Calculated properties

A complex of a Si monovacancy and an O interstitial in beta-N4Si3 (charge -3, spin 1/2, about Cs symmetry) was studied in r²SCAN on HSE06 geometries, where its total spin population on the N atoms equals 0.39 electrons, its total spin population on the O atoms equals 0.57 electrons and its total spin population on the Si atoms equals 0.04 electrons.